Simulation summary

| Compound | System | Theory | Remark | Vertical transition level relative to the a-Al2O3 valence band maximum, q = +1 → 0 [eV] | E(q = 0, geometry of q = +1) − E(q = 0, relaxed geometry) [eV] | Configuration coordinate displacement ΔQ for the +1/0 transition [amu^½ Å] |
|---|---|---|---|---|---|---|
| near-interfacial O_i defect in an a-Al2O3/a-SiO2 stack | interface 2, 0.5 Å into a-Al2O3, charge +1: bonded to 1 O + 1 Si, charge -2: bonded to 1 Al + 1 Si | DFT-HSE06 | one site in one model; not converged with the cell's size; this method missed its lab check; includes rebonding | 3.56 | 2.47 | 23.7 |